Computed values

ordered Cd0.6Zn0.4Te0.2Se0.8 [No. 44] by r2SCAN+rVV10 -> modulus of elasticity in shear 19 GPa, elastic modulus (E) 51 GPa
SnBa2SbO6 [No. 225] by DFT (r2SCAN) -> formation energy from the elements -2.31 eV/atom
RhAlMgO4 [No. 74] by DFT (r2SCAN) -> modulus of elasticity in shear 83 GPa, elastic modulus (E) 218 GPa
Zn3In20SnO32 [P-43m] by r2SCAN+rVV10 -> crystallographic density Dx 6.81 g/cc, energy relative to competing phases 91 meV/atom, cohesive energy per atom 4.46 eV/atom, DOS at the Fermi level 0.08 per eV per atom
CoMoO3(SeO3)·H2O [No. 2] by harmonic phonons (r2SCAN+U, with PBEsol+U's Born charges) -> lowest optical phonon frequency at Γ from r2SCAN+U (negative if imaginary) 78 cm-1, mean phonon wavenumber at the r²SCAN+U level 596 cm-1, r2SCAN+U ZPE 110.7 meV/atom, maximum phonon frequency (r2SCAN+U) 3481 cm-1
CuLaO3 [No. 67] by r2SCAN+U -> net magnetic moment μ 0.00 Bohr magnetons per atom
Cd6Nd2Se9 [No. 162] by DFT (r2SCAN) -> formation energy from the elements -1.15 eV/atom
β-Lu2Si2O7(110) surface by DFT (r2SCAN) -> VBM depth below vacuum 6.83 eV
beta-Si3N4 by DFT (r2SCAN) -> crystallographic density Dx 3.20 g/cc, energy relative to competing phases -500 meV/atom, cohesive energy per atom 6.02 eV/atom [measured: density 3.21 g/cm³ (β, X-ray); Si3N4 (hexagonal): cohesive energy 5.93 eV per atom (atomization energy from thermochemical data at 298 K)]
KLuMg6S8 [R-3m] by DFT (r2SCAN) -> r2SCAN-BTE phonon thermal conductivity at 300 K, maximised over all directions 13.15 W/(m·K)
karrooite (MgTi2O5) [Cmcm], (023) surface by DFT (r2SCAN) -> surface energy γ 0.87 J/m²
GaB4O6N [F-43m], no spin by r2SCAN+U -> theoretical minimum direct band gap 5.80 eV